{"formula": "Na2ZrCl6", "sg": "P21/c", "xc": "r2SCAN+rVV10", "wavenumber of the softest optical phonon [1/cm]": 35, "highest zone-centre vibrational frequency including the LO shift [1/cm]": 355, "frequency of Na vibrating in phase with its periodic images [1/cm]": 139}
{"formula": "BeBrCl", "sg": "Cmc2_1", "xc": "r2SCAN+rVV10", "wavenumber of the softest optical phonon [1/cm]": 75, "highest zone-centre vibrational frequency including the LO shift [1/cm]": 671, "total hyperbolic bandwidth [1/cm]": 251, "lowest polar transverse optical phonon frequency ω_TO [1/cm]": 384}
{"formula": "AcF3", "sg": "Pmmn", "xc": "r2SCAN", "wavenumber of the softest optical phonon [1/cm]": 93, "lowest polar transverse optical phonon frequency ω_TO [1/cm]": 129, "width of the negative-permittivity region between 30 and 330 cm⁻¹ [1/cm]": 149}
{"formula": "ordered K0.5Na0.5TlSe2", "sg": "I422", "xc": "r2SCAN+rVV10", "wavenumber of the softest optical phonon [1/cm]": 34, "highest zone-centre vibrational frequency including the LO shift [1/cm]": 202, "frequency of Na vibrating in phase with its periodic images [1/cm]": 82}
{"formula": "cubic SnO2", "sg": "Pa-3", "xc": "r2SCAN", "wavenumber of the softest optical phonon [1/cm]": 110, "width of the negative-permittivity region between 30 and 330 cm⁻¹ [1/cm]": 77}
{"formula": "ZrCl4", "sg": "C2/m", "xc": "r2SCAN+rVV10", "wavenumber of the softest optical phonon [1/cm]": 35, "highest zone-centre vibrational frequency including the LO shift [1/cm]": 432}
{"formula": "BiBeF5", "sg": "P1", "xc": "r2SCAN+rVV10", "wavenumber of the softest optical phonon [1/cm]": 84, "highest zone-centre vibrational frequency including the LO shift [1/cm]": 936, "total hyperbolic bandwidth [1/cm]": 495, "lowest polar transverse optical phonon frequency ω_TO [1/cm]": 108}
{"formula": "CaPbPoTe", "sg": "P4/mmm", "xc": "r2SCAN+rVV10", "wavenumber of the softest optical phonon [1/cm]": 20, "highest zone-centre vibrational frequency including the LO shift [1/cm]": 177}
{"formula": "NaAl(CN2)2", "sg": "C2/m", "xc": "r2SCAN+rVV10", "wavenumber of the softest optical phonon [1/cm]": 181, "highest zone-centre vibrational frequency including the LO shift [1/cm]": 2297, "total hyperbolic bandwidth [1/cm]": 477}
{"formula": "NaLaOS", "sg": "P4/nmm", "xc": "r2SCAN+rVV10", "wavenumber of the softest optical phonon [1/cm]": 64, "highest zone-centre vibrational frequency including the LO shift [1/cm]": 535, "total hyperbolic bandwidth [1/cm]": 264}
{"formula": "PbGeSe2", "sg": "R3m", "xc": "r2SCAN+rVV10", "wavenumber of the softest optical phonon [1/cm]": -10, "highest zone-centre vibrational frequency including the LO shift [1/cm]": 177}
{"formula": "NaInTe2", "sg": "I4/mcm", "xc": "r2SCAN+rVV10", "wavenumber of the softest optical phonon [1/cm]": 48, "highest zone-centre vibrational frequency including the LO shift [1/cm]": 194, "frequency of Na vibrating in phase with its periodic images [1/cm]": 87}